substitutional Al (Si site) at the (110) twin boundary of NiSi in the MnP structure, areal solute density 2.94 atoms/nm² by r2SCAN -> closest Al-Ni approach 2.39 angstrom, closest Al-Si approach 2.52 angstrom, net atomic charge of the Al solute from Bader analysis 2.02 e, extra boundary-normal displacement of the grains compared with the clean boundary (positive = expansion) 0.00 angstrom